Formula & System & Functional & Remark & Result \\
\hline
non-crystalline Ga$_{2}$O$_{3}$ & Ga atom (neighbours O at 1.82, 1.85, 1.88 and 1.88 Å; nearest metal Ga at 2.90 Å; 3.18 Å from the defect) at an O vacancy with one H 2.5 Å away (charge 0; as H on metal; the missing O was bonded to 3 Ga; the metals nearest to the vacant site are Ga at 1.8 Å, Ga at 1.8 Å, Ga at 2.5 Å, Ga at 3.1 Å and Ga at 3.4 Å) & DFT-r2SCAN & not checked against measurements; a learned potential made the glass; this method's Ga and In couplings were 30 to 70% too small in two measured radicals; the isotropic part lacks core polarization; this form is never the stable one in HSE06 & isotropic average Tr(A)/3 of the ⁶⁹Ga hyperfine tensor 94.0 MHz; ⁶⁹Ga hyperfine tensor principal component with the smallest absolute value 90.0 MHz; principal value of A(⁶⁹Ga) with the second-largest magnitude 90.0 MHz; largest-magnitude principal component of the gallium-69 hyperfine interaction 102 MHz \\
amorphous InGaZnO4 of low density (5.53 g/cm³) & metal with the most spin at an O vacancy holding one H (charge 0; with one electron trapped on metals) & DFT-r2SCAN & not checked against measurements; a learned potential made the glass; this method's Ga and In couplings were 30 to 70% too small in two measured radicals; the isotropic part lacks core polarization; such forms are almost never the stable ones; some sites may ionize in a larger cell; some sites aren't minima in HSE06 & ⟨A$_{iso}$(⁶⁹Ga)⟩ over 4 sites where that is Ga 2083 MHz; isotropic ⁶⁹Ga hyperfine coupling, lowest of 4 sites where that is Ga 1327 MHz; highest ⁶⁹Ga Fermi-contact hyperfine coupling across 4 sites where that is Ga 3229 MHz; variation (1σ) of the isotropic hyperfine coupling constant of the ⁶⁹Ga nucleus over 4 sites where that metal is Ga 903 MHz \\
Ga-Zn-O in the amorphous phase (Ga:Zn at. ratio 1:1) & Ga atom (neighbours O at 1.82, 1.82, 1.86 and 1.91 Å; nearest metal Ga at 2.99 Å; 4.97 Å from the defect) at an O vacancy holding one H (charge 0; as H on metal; the missing O was bonded to 1 Ga and 2 Zn; nearest metals Zn at 1.6 Å, Ga at 1.9 Å, Zn at 1.9 Å, Ga at 3.3 Å and Ga at 3.4 Å) & HSE06 on r2SCAN geometries & not checked against measurements; a learned potential made the glass; this method's Ga and In couplings were 30 to 70% too small in two measured radicals; the isotropic part lacks core polarization; this form is never the stable one in HSE06 & isotropic average Tr(A)/3 of the ⁶⁹Ga hyperfine tensor 100 MHz; ⁶⁹Ga hyperfine tensor principal component with the smallest absolute value 94.0 MHz; principal value of A(⁶⁹Ga) with the second-largest magnitude 95.0 MHz; largest-magnitude principal component of the gallium-69 hyperfine interaction 111 MHz \\